compound & space group & system & method & remark & result \\
\hline
alpha-quartz SiO2 & P3221 & P on Si's site next to interstitial H, net spin 0 μB at charge 0 and 1 μB at charge -1 & HSE & one charge is never the lowest (negative U); one vibration describes it poorly; from an extrapolated curve; such values missed their lab check & Huang Rhys factor (charge -1, from the geometry of charge 0) 83 \\
clean a-HfO$_2$ & - & ligand transfer O* + CF4 → O-CF3* + F*, which hands F to a top Hf atom (originally bonded to 5 O), 1.19 nm^2 surface supercell & HSE06-D3(BJ)//r2SCAN+rVV10 & not checked against measurements; a lower path may exist; one patch of a glass that a learned potential made & activation barrier (from the adsorbed state) 1.92 eV; transition-state energy (relative to the separated reactants) 1.58 eV; reverse barrier 3.60 eV; overall barrier (largest rise from any state to a later one) 1.92 eV \\